{"compound": "Mo(110), with half a layer of O in threefold hollows (2×1)", "system": "surface Mo atom (bonded to H, O and 10 Mo, and to S of the adsorbate; 1.1 Å below the adsorbate-free surface's top heavy atom) beside reacted HexSH (split into C6H13S (on Mo) and H (on Mo)), coverage 0.89 per nm²", "method": "RPBE ΔSCF on r2SCAN+rVV10 geometries", "remark": "its lab check passed, but had no case like this; other products may be lower", "Mo 3d5/2 XPS peak position on a Fermi-referenced binding-energy scale calibrated with one measured line [eV]": 228.11, "XPS chemical shift of Mo 3d5/2 from the substrate component [eV]": 0.21}
{"compound": "amorphous InGaZnO4 generated with a cooling rate of 270 K/ps", "system": "Ga atom (neighbours O at 1.86, 1.92, 1.95, 2.01 and 2.10 Å; nearest metal Ga at 3.01 Å; 4.83 Å from the defect) at an O vacancy holding one H (charge 0; as H on metal; the missing O was bonded to 1 In, 1 Ga and 2 Zn; nearest metals Zn at 1.7 Å, In at 2.1 Å, Ga at 2.3 Å, Zn at 2.4 Å and In at 3.4 Å)", "method": "LAK on r2SCAN geometries", "remark": "a learned potential made the glass; it may ionize in a larger cell; this form is never the stable one in HSE06", "s contribution to the local spin moment in the PAW sphere [electrons]": 0.004, "p component of the local spin magnetization in the PAW sphere [electrons]": 0.002, "net spin of d character in the atom's projector augmented-wave sphere [electrons]": 0.001}
{"compound": "addition MoO2Cl2(g) + SiH4(g) → Mo(SiH3O)(OH)Cl2(g)", "method": "CCSD(T)//ωB97X-D3(BJ)", "remark": "not checked against measurements; its basis overbinds saddles with such heavy atoms, so the barrier is probably too low", "enthalpy of activation at 298 K (singlet pathway, from separated reactants) [kJ mol⁻¹]": 164.7}
{"compound": "N on O's site in amorphous In-Ga oxide (In:Ga = 1:5)", "system": "at an O site originally bonded to Ga at 1.83 Å, Ga at 1.85 Å, In at 2.13 Å", "method": "r2SCAN", "remark": "a learned potential made the glass; not checked against measurements, and a related check on crystals missed; one site in one model", "trap level E_t − E_v (+1/-1) [eV]": 1.01}
{"compound": "diamond cubic Si", "space_group": "Fd-3m", "system": "interstitial Zr, charge +2, spin 1, about C3v symmetry, nucleus: Si with 4 Si at 2.34 to 2.46 Å and 1 Zr at 2.85 Å, 2.85 Å from the atom with the most spin, mean of 3 alike", "method": "r2SCAN on HSE06 geometries", "remark": "the isotropic part lacks core polarization", "²⁹Si Fermi contact term [MHz]": -8.57, "anisotropic ²⁹Si hyperfine constant b (A∥ = a + 2b) [MHz]": -6.76}
{"compound": "Mo3Si (trimolybdenum silicide)", "space_group": "Pm-3n, #223", "system": "freestanding [100]-oriented nanowire, 0.55 nm in diameter,, 8 atoms/cell, cell formula Mo6Si2", "method": "r2SCAN", "remark": "not checked against measurements; magnetic here, unlike the bulk, perhaps spuriously", "energy ΔE above the bulk crystalline phase (T = 0 K) [eV/atom]": 1.900, "effective surface energy γ_eff at 0 K (excess energy per nominal area) [J/m2]": 2.87}
{"compound": "a-HfO2/a-Al2O3 stack", "system": "Hf atom (bonded to 5 O at 2.02 to 2.46 Å and 1 Hf at 3.43 Å; 1.7 Å from the defect's centre; 4.4 Å into the amorphous HfO2 from the interface) at an O vacancy (charge 0; 3.1 Å into the amorphous HfO2 from the interface) in a stack", "method": "PBEsol ΔSCF on HSE06 geometries", "remark": "atoms' shifts narrowly missed their lab check; one small model of the interface; the frozen core made Hf's shifts 21% too large in test molecules", "core-level shift (CLS) of Hf 4f from its mean binding energy inside the pristine (defect-free) amorphous HfO2 [eV]": -0.31, "initial-state (IS) core-level shift ΔE_IS of Hf 4f, with the mean binding energy inside the defect-free amorphous HfO2 taken as zero [eV]": 0.12, "core-hole screening part of the hafnium 4f XPS peak shift from the mean position inside the defect-free amorphous HfO2 layer [eV]": -0.43}
{"compound": "gaseous InCl2(AsH3)", "system": "name: (arsine)dichloroindium", "method": "binary-encounter-Bethe (BEB) theory on Hartree-Fock orbitals with an ωB97M-V threshold", "remark": "not checked against measurements", "total ionisation cross section σ_ion for 10 eV electrons [Å²]": 0.267, "total ionisation cross section σ_ion for 12 eV electrons [Å²]": 0.690, "total ionisation cross section σ_ion for 15 eV electrons [Å²]": 2.76, "total ionisation cross section σ_ion for 20 eV electrons [Å²]": 6.57, "total ionisation cross section σ_ion for 30 eV electrons [Å²]": 11.1, "total ionisation cross section σ_ion for 50 eV electrons [Å²]": 14.6}
{"compound": "the reaction TiCl4* + AlCl3* → AlCl4* + TiCl3* on Al-terminated Al3Ti(110)", "method": "r2SCAN+rVV10//rev-vdW-DF2", "remark": "the same calculation in rev-vdW-DF2 missed its lab check; the program warned about an electronic state; close to its periodic image, so may depend on the cell's size; only an estimate, as no saddle converged", "barrier height from the separately adsorbed reactants [eV]": 1.22}
{"compound": "the gas-phase dissociation ZnCl(hfac) → ZnCl + hfac", "system": "hfac: hexafluoroacetylacetonato", "method": "ωB97M-V//ωB97X-D3(BJ)", "remark": "not checked against measurements", "dissociation energy at 0 K [eV]": 4.25}
{"compound": "alpha-aluminium oxide", "space_group": "R-3c, #167", "system": "Ge–vacancy defect pair (Ge_Al–V_O), charge -2, spin 1/2, about C1 symmetry, nucleus: Al with 5 O at 1.84 to 2.03 Å, 2.68 Å from the atom with the most spin", "method": "DD-PBE0 on HSE06 geometries", "remark": "the isotropic part lacks core polarization", "isotropic hyperfine parameter a for ²⁷Al [MHz]": 66.4, "²⁷Al dipolar hyperfine coupling b (A_∥ = a_iso + 2b) [MHz]": 5.46}
{"compound": "F⁻-induced Si–Ge bond scission in the SiGe model cluster Si(GeH3)F2-GeH3 in water", "system": "with 3 extra explicit water molecules and 1 M etchant, via an associative route", "method": "LC-ωPBE-D3(BJ)/SMD//B3LYP-D4", "remark": "this method missed its lab check", "G(product complex) − G(separated reactants) at 25 °C [kJ mol⁻¹]": -95.5}
{"compound": "W_Mo–H_ad complex in free-standing monolayer 2H-MoS2", "method": "rev-vdW-DF2", "remark": "not checked against measurements", "formation energy when neutral (from bcc W, H2 gas and bcc Mo) [eV]": 1.80}
{"compound": "restructured clean m-HfO2(001) after adsorption of 8.5 HCl molecules per nm²", "system": "1.05 nm² surface cell", "method": "rev-vdW-DF2//r2SCAN+rVV10", "remark": "a rebuilt layer, which a real surface needn't reach", "ΔV_vac relative to the unmodified surface, referenced to the bulk-like potential in the slab interior [eV]": 1.00}
{"compound": "elementary step C2H5* + * → CH3* + CH2* on Al-terminated Al3Ta(110)", "method": "harmonic transition-state theory on RPBE//rev-vdW-DF2", "base-10 logarithm of the forward reaction rate constant in s⁻¹ at 200 °C": -8.6, "base-10 logarithm of the forward reaction rate constant in s⁻¹ at 300 °C": -4.9, "base-10 logarithm of the forward reaction rate constant in s⁻¹ at 400 °C": -2.2, "log10 k_b (s⁻¹ per site, unit coverages) at 300 °C": -4.0}
{"compound": "unpassivated Rh(111) surface", "system": "reaction SiH2Cl* → SiH2* + Cl* (further dissociation; following SiH2Cl2 → SiH2Cl* + Cl*; the grafted Si is bonded to three Rh of the surface), 0.99 nm² surface cell", "method": "transition-state theory on RPBE//r2SCAN+rVV10", "remark": "not checked against measurements; its electronic state is in doubt; r2SCAN+rVV10's magnetism here may be an artefact", "log10(k/s⁻¹) from the start of the reaction path at 100 °C": 11.2, "log10(k/s⁻¹) from the start of the reaction path at 200 °C": 11.6, "log10(k/s⁻¹) from the start of the reaction path at 300 °C": 11.8, "log10(k/s⁻¹) from the start of the reaction path at 400 °C": 11.9}
{"compound": "gas-phase reaction Mg(iPr-amd)2 + NH3 → Mg(NH2)(iPr-amd) + HiPr-amd", "system": "iPr-amd: N,N'-diisopropylacetamidinato", "method": "r2SCAN-D4//PBE0-D3(BJ)", "remark": "not checked against measurements", "ΔH(298 K) of reaction [kJ mol⁻¹]": 119.9}
{"compound": "the reaction 7 NiSi2(s) + Ni(CH2CHCH2)2(g) → 8 NiSi(s) + 6 SiC(s) + 5 H2(g)", "method": "r2SCAN+rVV10//rev-vdW-DF2", "remark": "this method missed its lab check, putting depositions too far uphill", "electronic energy of reaction [eV]": -5.16, "reaction free energy ΔG(T = 200 °C, p_i = 1 bar for each gas) [eV]": -7.73, "reaction free energy ΔG(T = 300 °C, p_i = 1 bar for each gas) [eV]": -8.06, "reaction free energy ΔG(T = 400 °C, p_i = 1 bar for each gas) [eV]": -8.40}
{"compound": "m-HfO2(001)/a-SiO2 heterostructure", "system": "interstitial H (charge -1; 2.3 Å into the amorphous SiO2 from the interface; nearest its centre are H at 0.0 Å, Si at 1.4 Å and O at 2.1 Å) in a stack", "method": "PBEsol on HSE06 geometries", "remark": "atoms' shifts narrowly missed their lab check; one small model of the interface; includes a wider rearrangement of the stack; atoms move off their sites", "initial-state contribution to the defect-induced Si 2p binding-energy shift of an atom 3.6 Å from the defect's center [eV]": -0.25, "initial-state contribution to the defect-induced Si 2p binding-energy shift of an atom 3.7 Å from the defect's center [eV]": -0.30, "initial-state contribution to the defect-induced Si 2p binding-energy shift of an atom 3.8 Å from the defect's center [eV]": -0.31, "initial-state contribution to the defect-induced O 1s binding-energy shift of an atom 3.9 Å from the defect's center [eV]": 0.07}
{"compound": "methylated amorphous SiO2 with 2.8 Si-CH3/nm² and 1.4 OH/nm² (model of SiOCH)", "system": "reaction O-H* + MoF6 → O-MoF5* + HF, 1.45 nm² surface unit cell, gas-phase pressure of 10 Pa", "method": "transition-state theory on HSE06-D3(BJ)//r2SCAN+rVV10", "remark": "r2SCAN+rVV10 missed its lab check on sticking probabilities; one patch of a glass that a learned potential made; the slab may have a lower form", "Arrhenius activation energy for reaction from the adsorbed state (250 °C) [eV]": 0.90, "log10 of the forward rate constant from the adsorbed state (s⁻¹) at 250 °C": 2.3, "log10 of the rate constant of the reverse reaction in s⁻¹ at 250 °C": 2.0, "log10 of the reactive sticking probability at 250 °C": -8.9}
{"compound": "overall reaction NbI5(g) + (13/4) SiH2Cl2(g) = NbSi2(s) + (5/4) SiI4(g) + (13/2) HCl(g)", "method": "optB88-vdW//rev-vdW-DF2", "remark": "this method missed its lab check, putting depositions too far uphill", "electronic energy of reaction [eV]": 3.92, "reaction free energy ΔG(T = 200 °C, p_i = 1 bar for each gas) [eV]": 1.89, "reaction free energy ΔG(T = 300 °C, p_i = 1 bar for each gas) [eV]": 1.49, "reaction free energy ΔG(T = 400 °C, p_i = 1 bar for each gas) [eV]": 1.09}
{"compound": "the reaction Ta(NH)F3* + H* → Ta(NH)F2* + HF* on N-terminated ε-TaN(10-11)", "method": "optB88-vdW//rev-vdW-DF2", "remark": "the same calculation in rev-vdW-DF2 missed its lab check; only an estimate, as no saddle converged; a reactant or product has no intact minimum", "barrier height from the separately adsorbed reactants [eV]": 2.90}
{"compound": "monoclinic (P21/c) HfO2 with Ni on 9.38% of the cation sites and compensating vacancies on 4.69% of the O sites", "system": "stress-free, one quasi-random Hf29Ni3O61 cell", "method": "LDA", "remark": "not checked against measurements", "shortest edge length of the pseudo-cubic unit cell [Å]": 5.059, "length of the middle pseudocubic axis [Å]": 5.094, "longest pseudocubic lattice parameter [Å]": 5.229}
{"compound": "antipolar Pbca HfO2 co-doped with 6.25% La and 6.25% Gd on the cation sublattice and charge-compensated by 3.12% vacancies on the O sublattice", "system": "no applied stress, one SQS realization with cell contents Hf28La2Gd2O62", "method": "PBEsol", "remark": "not checked against measurements", "shortest edge length of the pseudo-cubic unit cell [Å]": 5.103, "length of the middle pseudocubic axis [Å]": 5.116, "longest pseudocubic lattice parameter [Å]": 5.232}
{"compound": "Ce-alloyed polar Pca2₁ ZrO2 with Ce on 6.25% of cation sites", "system": "(001) film, -3% epitaxial strain, one Zr30Ce2O64 SQS supercell", "method": "LDA", "remark": "not checked against measurements", "cell length a [Å]": 5.072, "cell parameter b [Å]": 4.892, "lattice constant c [Å]": 5.178}
{"compound": "wurtzite gallium(III) nitride", "system": "Si–H defect pair (Si_Ga–H_i), charge 0, Cs symmetry, local vibrational mode: the 2nd highest of 11", "method": "r2SCAN", "kinetic energy distribution (KED) fraction for the H atom in the defect": 0.95, "angle between the c axis and the displacement of the defect H atom [deg]": 89}
{"compound": "pristine wurtzite ZnO(10-10)", "system": "ligand transfer O* + Hacnac → O-H* + acnac* (acnac = 4-iminopent-2-en-2-olate), which hands acnac to a top Zn atom (originally bonded to 3 O), 1.34 nm² surface cell", "method": "ωB97M-V//r2SCAN+rVV10", "remark": "not checked against measurements", "activation barrier relative to the adsorbed state [eV]": 0.23, "E_TS − E_separated reactants [eV]": -1.59, "activation barrier in the reverse direction [eV]": 0.13}
{"compound": "calcium- and zirconium-codoped wurtzite AlN, with 4.17% and 4.17% of cation sites occupied, respectively", "system": "0 GPa, one Al44Ca2Zr2N48 quasirandom supercell, spatially uniform +P to −P switching through P6_3/mmc", "method": "PBEsol", "remark": "the same calculation in r2SCAN+rVV10 missed its lab check; real films switch at far lower fields", "homogeneous-switching coercive field from the path's steepest slope, forward [MV/cm]": 23.0, "backward intrinsic coercive field (maximum-slope estimate from the switching path) [MV/cm]": 22.9}
{"compound": "BaCuP", "space_group": "P6_3/mmc, #194", "system": "at the r2SCAN equilibrium geometry", "method": "r2SCAN + Boltzmann transport with a constant mean free path", "remark": "not checked against measurements", "three-axis average of the transverse orbital MR at a field-mean free path product of 100 T nm [%]": 1.4, "three-axis average of the transverse orbital MR at a field-mean free path product of 1000 T nm [%]": 100, "longitudinal orbital magnetoresistance Δρ/ρ at Bℓ = 100 T nm, averaged over three axes [%]": 0.048, "longitudinal orbital magnetoresistance Δρ/ρ at Bℓ = 1000 T nm, averaged over three axes [%]": 1.4}
{"compound": "CH2C(C)CH2* → CH2CCH2* + C* on the Mo/N-terminated β-Mo2N(001) surface", "method": "harmonic transition-state theory on rev-vdW-DF2", "remark": "this method missed its lab check on barriers", "base-10 logarithm of the forward reaction rate constant in s⁻¹ at 200 °C": -6.0, "base-10 logarithm of the forward reaction rate constant in s⁻¹ at 300 °C": -2.5, "base-10 logarithm of the forward reaction rate constant in s⁻¹ at 400 °C": -0.1, "log10 k_b (s⁻¹ per site, unit coverages) at 300 °C": -6.2}
{"compound": "an isolated pair of neutral In and Re atoms", "system": "lowest electronic state found, spin-unrestricted", "method": "scalar-relativistic MP2", "remark": "unlike r2SCAN's", "N_α − N_β at R = 1.1 Å": 0.00, "N_α − N_β at R = 1.2 Å": 0.00, "N_α − N_β at R = 1.4 Å": 0.00}
{"compound": "aqueous conversion of [Ti(C6H4O2)(OH)2(H2O)2] (distorted octahedral, singlet, ligand bound by 2 phenolic O) to [Ti(C6H4O2)(OH)2(H2O)] (trigonal bipyramidal, singlet, ligand bound by 2 phenolic O)", "system": "balanced by liquid water; ligand, in any protonation state: catecholate", "method": "r2SCAN-D4/SMD//B3LYP-D4 with no outer waters", "remark": "not checked against measurements", "change in standard Gibbs free energy at 25 °C [kJ mol⁻¹]": 7.8}